r2SCAN gives monoclinic Na₂LaBiTe₄ (space group P2/m, no. 10) a formation energy from the elements of -1.15 eV per atom.
LDA predicts that tetragonal Cd₄HgTe₅ (space group I4̄, no. 82) (remark: doubtful: it includes the strain energy of another functional's geometry) has a formation energy from the elements of -0.30 eV per atom.
HSE06 gives tetragonal AgCuHgGeSe₄ (space group I4̄, no. 82) (remark: doubtful: it includes the strain energy of another functional's geometry) a formation energy from the elements of -0.32 eV per atom.
rev-vdW-DF2 predicts that monoclinic Hf₄ZrTiN₄ (space group P2/m, no. 10) (remark: doubtful: it includes the strain energy of another functional's geometry) has a formation energy from the elements of -1.59 eV per atom.
revTPSS gives tetragonal InScB₂N₄ (space group I4̄2m, no. 121) a formation energy from the elements of -0.37 eV per atom.
LDA predicts that monoclinic PtTa₂S₄Se₂ (space group C2/m, no. 12) (remark: doubtful: it includes the strain energy of another functional's geometry) has a formation energy from the elements of -0.91 eV per atom.
optPBE-vdW gives tetragonal LaScCu₂O₂Te₂ (space group P4mm, no. 99) a formation energy from the elements of -1.85 eV per atom.
BLYP gives monoclinic MgAg₂GeSSe₃ (space group Cm, no. 8) a formation energy from the elements of -0.54 eV per atom.
rVV10 predicts that rhombohedral BaSb₂O₄ (space group R3̄m, no. 166) has a formation energy from the elements of -1.82 eV per atom.
LDA predicts that rhombohedral SnVS₄ (space group R3m, no. 160) (remark: doubtful: it relaxed to a cell whose proportions differ from the given one's by over 8%) has a formation energy from the elements of -0.56 eV per atom.
PET-MAD-S 1.6+D3(BJ) (machine-learned potential) predicts that Cs2KRhF6 (space group Fm-3m) has a formation energy from the elements of -2.71 eV per atom.
PBEsol gives cubic MgZr₃O (space group Pm3̄m, no. 221) a formation energy from the elements of -1.11 eV per atom.
r2SCAN gives orthorhombic LaBiSc₂O₆ (space group Imm2, no. 44) a formation energy from the elements of -3.16 eV per atom.
LAK predicts that tetragonal YNiZnSi₂ (space group I4̄m2, no. 119) has a formation energy from the elements of -0.60 eV per atom.
PBEsol predicts that orthorhombic ZrPSe (space group Immm, no. 71) has a formation energy from the elements of -1.24 eV per atom.
r2SCAN+rVV10 predicts that trigonal SrRh₂P₂ (space group P3₂21, no. 154) (remark: doubtful: it includes the strain energy of another functional's geometry) has a formation energy from the elements of -1.09 eV per atom.